Calculated properties

PBE predicts that Sb_{Te} in MoSe3TeW in P3m1, No. 156 (1 in 4) (remark: doubtful) has a net spin magnetization integrated over the cell of 0.439 μB and a highest spin magnetic moment among all atomic sites of 0.056 μB.
r²SCAN+D4 predicts that a sheet of Bi2InS2SbTe4 in Pm, No. 6 (1 layer) (remark: doubtful) has an electron affinity of 4.34 eV.
PBE+D3(BJ) gives a sheet of 1T-PtSe2 in P-3m1 (3 layers) a D(EF) of 0.175 states/eV per atom.
LDA gives neutral V_{Se} (site 2 of 3) in MoNbSe3Te in P3m1, No. 156 (under +0.8% of biaxial strain in the (0001) plane (on the ordered crystal's own axes), 24-atom cell, from the pure elements) (remark: doubtful: it includes the strain energy of another functional's geometry) a ΔEf of 2.67 eV.
r²SCAN+SOC gives Ga_{Mg} in Cu3MgS2Se2 in P3m1, No. 156 (1 in 4) (remark: doubtful: it includes the strain energy of another functional's geometry) a substitution energy of 0.51 eV.
PBEsol gives Sn substituting for P (site 4 of 4) in In5P4As in R3m (8.33% Sn) an a-axis length of 4.217 Å, a c-axis lattice parameter of 51.56 Å, a mean dopant–neighbour distance over the 4 closest atoms of 2.726 Å and a relative change in mean atomic volume of 2.005 %.
r2SCAN gives AlCuNi in Cm, No. 8 (remark: doubtful: it includes the strain energy of another functional's geometry) a ΔHf of -0.26 eV/atom.
PBEsol predicts that a (110) film of AlNi (about 8 Å thick, with Fe for the outermost Al) has a calculated energy gap of 0.00 eV.
SevenNet-l3i5 (machine-learned potential) gives Nb_{Zr} in HfSe3TeZr in Pm, No. 6 (1 in 4) (remark: doubtful: it includes the strain energy of another functional's geometry) a substitution energy of 1.91 eV.
AM05 gives CN3Zr4 in R-3m, No. 166 an average DOS within approximately ±0.2 eV of the Fermi level of 0.310 states/eV per atom.
PBEsol predicts that monoclinic CoGe in C2/m has a cell volume per atom of 12.9 Å^3/atom.
rSCAN predicts that a sheet of MoSTe3W (remark: doubtful: it includes the strain energy of another functional's geometry) has a mixing energy relative to isostructural WMoTe4 and WMoS4 sheets of -15.73 meV atom⁻¹.